crystal & symmetry & theory & remark & result & lab value \\
\hline
bismuth telluride & P$\bar{3}$m1, No. 164 & r2SCAN+rVV10 shifted to the HSE06 gap & - & refractive index at 589 nm (across c) 7.12; refractive index at 589 nm (along c) 7.59 & Bi2Te3 (phase not stated): refractive index 9.2 (single crystal, in the basal plane, over 8-14 um wavelength), refractive index 9.2 (mean over infrared transmission region) \\
BiO$_6$WY & P$\bar{3}$1c, No. 163 & r2SCAN + spin-orbit coupling & - & valence spin splitting 0.00 meV; valence spin splitting coefficient α 0.00 eV Å; conduction spin splitting 0.00 meV; conduction spin splitting coefficient α 0.00 eV Å & - \\
NiPd2Zn9 & P-1 & r²SCAN & - & plasma frequency 6.55 eV; rms Fermi velocity 8.90 ×10⁵ m/s; resistivity times mean free path 10.8 ×10⁻¹⁶ Ω m²; lowest plasma frequency 5.48 eV; highest plasma frequency 7.22 eV; resistivity times mean free path along best axis 9.37 ×10⁻¹⁶ Ω m² & - \\
Pd$_3$Te & I$\bar{4}$, No. 82 & r²SCAN & metallic, and in good metals electrons carry most of the heat & bulk over shear modulus 11.7; longitudinal sound speed 3.76 km/s; transverse sound speed 1.04 km/s; mean sound speed 1.19 km/s; Debye temperature 136 K; minimum lattice thermal conductivity 0.48 W/(m K) & - \\